According to r2SCAN with HSE06 band edges, C vacancy in Be2C [Fm-3m] (remark: further charges may be stable) has a transition level ε(+/2+) measured from the VBM of 1.57 eV and a transition level ε(+/2+) measured down from the CBM of 0.34 eV.

According to HSE06, the (100) surface of ReO2F3 [P21/c] (ending in F over O, from the bulk band edges) has an electron affinity χ of 5.04 eV.

At the r2SCAN level, the Ti₃VN₄(110) surface [Cmmm, orthorhombic] (top layer half a plane of Ti, then 2 N) shows a direction-averaged surface stress (tensile positive) of 0.3 N/m.

At the HSE06 level, a substitutional Se impurity at the Br site (SeBr) in RbTi₂Br₉ [P2/c, monoclinic] (Wyckoff position 2f (0.5, 0.46, 0.25)) shows a transition level ε(0/+) measured from the VBM of 1.13 eV, a donor ionization energy (0/+) of 1.56 eV, an acceptor ionization energy (−/0) of 1.70 eV and a transition level ε(−/0) measured down from the CBM of 0.99 eV.

At the r2SCAN level, the La(SO₄)Cl(010) surface [P2₁/c, monoclinic] (top layer O (out of SO₂), then Cl, SO (out of SO₂), O, O, La, La, O, O and SO₂) shows a specific surface energy of 0.63 J m⁻².

According to r2SCAN, the (10-10) surface of YMgZn [P-62m] (ending in Zn over Y and, on the other side, ending in Mg over YMgZn) has a γ_avg of 1.25 J m⁻² and a mean tensile surface stress τ (in-plane average) of 0.6 N/m.

At the r2SCAN level, the hexagonal tungsten bronze-type AlF₃(110) surface (top layer half a plane of Al₂F₂, then 4 F) shows a vertical relaxation of surface aluminum (negative towards the centre of the slab) of -0.77 angstrom and a vertical relaxation of surface fluorine (negative towards the centre of the slab) of 0.83 angstrom.

At the r2SCAN with HSE06 band edges level, a substitutional F impurity at the Se site (FSe) in 2H-ZnSe shows a ZPL for capture of a valence-band hole (initial charge state -1) of 1.52 eV, a relaxation energy for hole capture in charge state -1 of 0.66 eV, an avg. phonon energy (h⁺ capture at q = -1) of 21 meV, a lower limit of the Huang-Rhys parameter for hole capture at q = -1 of 31.7, a classical nonradiative hole-trapping barrier (defect charge -1 before capture) of 0.29 eV and a luminescence band maximum for radiative capture of a hole by the defect with charge -1 of 0.87 eV.

According to HSE06, a substitutional K impurity at the Ba site (KBa) in BaGaAlTe₄ [P4/nbm, tetragonal] has an acceptor ionization energy (−/0) of 0.07 eV and a transition level ε(−/0) measured down from the CBM of 1.59 eV.

According to HSE06, a B–Sb defect pair (BGe–SbSi) in zinc-blende Si₀.₅Ge₀.₅ [F4̄3m, cubic] (atomically ordered alloy) has a binding energy for (B_{Ge}–Sb_{Si})⁰ formed from B_{Ge}⁻ + Sb_{Si}⁺ (positive = bound) of 0.47 eV.

According to r2SCAN, the Heusler ScPt₂In(111) surface (top layer half a plane of In, then Pt) has a specific surface energy of 1.36 J m⁻².

At the HSE06 level, a randomly substituted solid solution of InP₁₋ₓAsₓ (x = 0.889) [F4̄3m, cubic] shows a calculated Eg (with SOC) of 0.43 eV and a calculated bowing constant of the band gap of 0.08 eV.

At the r2SCAN with HSE06 band edges level, Mg on Ga's site in Ag2Ga2SeS3 [C2] (in the growth that favours it most) shows an energy of formation for net charge 0 with the electron chemical potential at the VBM of 1.33 eV and an energy of formation for net charge -1 with the electron chemical potential at the VBM of 1.42 eV.

At the r2SCAN level, the (11-20) surface of La3IrAl3Si2 [P-62m] (ending in 2 Al over IrSi2) shows an E_vac − EF of 4.22 eV.

According to r2SCAN with HSE06 band edges, a substitutional F impurity at the S site (FS) in ordered ZnSe₀.₇₅S₀.₂₅ [P4̄3m, cubic] (under the most favorable growth conditions for the defect) has a defect formation energy with EF halfway between the VBM and CBM of 0.94 eV.

At the r2SCAN+rVV10 with HSE06 band edges level, an As self-interstitial (Asᵢ) in leiteite ZnAs₂O₄ (under the most favorable growth conditions for the defect) shows an energy of formation for net charge +3 with the electron chemical potential at the VBM of -1.81 eV, an energy of formation for net charge +2 with the electron chemical potential at the VBM of 0.12 eV, an energy of formation for net charge +1 with the electron chemical potential at the VBM of 1.06 eV, an energy of formation for net charge 0 with the electron chemical potential at the VBM of 3.57 eV and an energy of formation for net charge -1 with the electron chemical potential at the VBM of 6.34 eV.

At the r2SCAN with HSE06 band edges level, a vacant Al site (VAl) in sillimanite (Al₂SiO₅) [Pnma, orthorhombic] (crystallographic site 4a located at 0, 0, 0) shows a FWHM at 300 K of the luminescence from electron capture by a centre of charge -2 of 0.84 eV.

At the r2SCAN with HSE06 band edges level, a substitutional C impurity at the N site (CN) in Zr₂ON₂ [P1, triclinic] (1a (0.98, 1.0, 0.74), allowed μi giving the lowest defect ΔHf) shows an energy of formation for net charge +3 with the electron chemical potential at the VBM of -0.35 eV, an energy of formation for net charge +2 with the electron chemical potential at the VBM of 0.77 eV, an energy of formation for net charge 0 with the electron chemical potential at the VBM of 3.15 eV and an energy of formation for net charge -1 with the electron chemical potential at the VBM of 4.21 eV.

At the DD-RSH-CAM level, Sn on In's site in MgIn2S4 [Fd-3m] shows a transition level ε(0/+) measured from the VBM of 2.50 eV, a donor ionization energy (0/+) of 0.82 eV, an acceptor ionization energy (−/0) of 2.55 eV and a transition level ε(−/0) measured down from the CBM of 0.78 eV.

At the r2SCAN with HSE06 band edges level, a substitutional O impurity at the As site (OAs) in Cd₂Si₂AsP₃ [C2, monoclinic] (under the most favorable growth conditions for the defect) (remark: further charges may be stable) shows an energy of formation for net charge +1 with the electron chemical potential at the VBM of 1.18 eV, an energy of formation for net charge 0 with the electron chemical potential at the VBM of 2.78 eV and an energy of formation for net charge -1 with the electron chemical potential at the VBM of 4.29 eV.

According to r2SCAN, the Mn₂AlB₂(201) surface [P4/mbm, tetragonal] (top layer B, then Mn) has a direction-averaged surface stress (tensile positive) of -0.9 N/m.

At the r2SCAN with HSE06 band edges level, a vacant Bi site (VBi) in Bi₂ZnZrO₆ [R3, rhombohedral] (3a (0, 0, 0), allowed μi giving the lowest defect ΔHf) shows an energy of formation for net charge +2 with the electron chemical potential at the VBM of 2.39 eV and an energy of formation for net charge -3 with the electron chemical potential at the VBM of 6.84 eV.

According to HSE06, interstitial H in CaTe2 [Pa-3] (remark: further charges may be stable) has a transition level ε(−/+) measured from the VBM of 1.21 eV and a transition level ε(−/+) measured down from the CBM of 1.38 eV.

According to HSE06, Sr vacancy in SrSi7N10 [Pc] has a transition level ε(2−/−) measured from the VBM of 1.30 eV and a transition level ε(2−/−) measured down from the CBM of 4.02 eV.